First-principles data

When Ba$_{2}$HgO$_{2}$Br$_{2}$ [C2/m, No. 12] (+2.4% strain applied along the [001] axis) is calculated with SevenNet-l3i5+D3(BJ) (machine-learned potential), the strain energy E$_{s}$ is 1.844 meV/atom and the uniaxial normal stress (compression negative) is 0.915 GPa.

When Ca$_{2}$Cu$_{2}$PAs [P-6m2, No. 187] (+0.8% strain applied along the [1-100] axis) is calculated with r2SCAN, the strain energy E$_{s}$ is 0.593 meV/atom and the uniaxial normal stress (compression negative) is 1.302 GPa.

When zinc-blende SiGe [F-43m, No. 216] (under +3% shear between [001] and [110]) is calculated with vdW-DF3-opt2, the strain energy E$_{s}$ is 4.148 meV/atom and the shear component of the stress tensor is 2.063 GPa.

When cubic CsCdCl3 [Pm-3m] (+1.5% biaxial strain in the (001) plane) is calculated with r2SCAN, the strain energy E$_{s}$ is 2.277 meV/atom and the mean in-plane normal stress in the tension-positive convention is 0.986 GPa.

When cubic barium fluoride [Fm-3m, No. 225] (+0.8% (110) biaxial strain) is calculated with PET-OMat-S (machine-learned potential), the strain energy E$_{s}$ is 0.743 meV/atom and the mean in-plane normal stress in the tension-positive convention is 0.703 GPa.

We ran r2SCAN on MgZnHgO$_{3}$ [P2/m, No. 10] (+2% strain applied along the [001] axis) and found that its strain energy E$_{s}$ is 0.860 meV/atom and its uniaxial normal stress (compression negative) is 1.883 GPa.

When Cu$_{4}$Zr$_{2}$Se$_{3}$S$_{3}$ [Cm, No. 8] (-3% (001) biaxial strain) is calculated with PBEsol, the strain energy E$_{s}$ is 11.90 meV/atom and the mean in-plane normal stress in the tension-positive convention is -3.458 GPa.

We ran LDA on CsRb$_{2}$At$_{3}$ [P-3m1, No. 164] (+0.5% (0001) biaxial strain) and found that its strain energy E$_{s}$ is 0.088 meV/atom and its mean in-plane normal stress in the tension-positive convention is 0.053 GPa.

We ran PET-OMAD-S (machine-learned potential) on Pt$_{3}$Al [Pm-3m, No. 221] (-3.6% (001) biaxial strain) and found that its strain energy E$_{s}$ is 41.86 meV/atom and its mean in-plane normal stress in the tension-positive convention is -14.31 GPa.

When GeSi3 [P2/m] (-1.5% biaxial strain in the (010) plane, other dimensions held) is calculated with optB88-vdW, the strain energy E$_{s}$ is 6.333 meV/atom and the mean in-plane normal stress in the tension-positive convention is -3.291 GPa.

When Ba$_{2}$SrPbSe$_{4}$ [P2/m, No. 10] (+1.5% (001) biaxial strain) is calculated with LDA, the strain energy E$_{s}$ is 2.906 meV/atom and the mean in-plane normal stress in the tension-positive convention is 0.972 GPa.

We ran vdW-DF2 on CdSnZn$_{2}$Te$_{4}$ [I-4, No. 82] (+0.75% strain applied along the [001] axis) and found that its strain energy E$_{s}$ is 0.225 meV/atom and its uniaxial normal stress (compression negative) is 0.114 GPa.

When gallium nitride (under +4.5% shear between [0001] and [1-100]) is calculated with PBEsol, the strain energy E$_{s}$ is 6.559 meV/atom and the shear component of the stress tensor is 4.091 GPa.

We ran BEEF-vdW on lithium oxide [Fm-3m, No. 225] (+3% strain applied along the [001] axis) and found that its strain energy E$_{s}$ is 5.519 meV/atom and its uniaxial normal stress (compression negative) is 6.317 GPa.

We ran GFN1-xTB (tight binding) on InGa2BAs4 [R3m] (-2.4% biaxial strain in the (0001) plane) and found that its strain energy E$_{s}$ is 9.692 meV/atom and its mean in-plane normal stress in the tension-positive convention is -3.141 GPa.

We ran Stillinger-Weber (force field) on zinc-blende cadmium sulfide (under +4.5% shear between [001] and [110]) and found that its strain energy E$_{s}$ is 7.305 meV/atom and its shear component of the stress tensor is 2.092 GPa.